Simulation summary

At the PET-OMat-S (machine-learned potential) level, Zr₃Rh (Pm3̄n, no. 223) (fixed Nb₃Rh cell) shows a compression modulus of 222 GPa.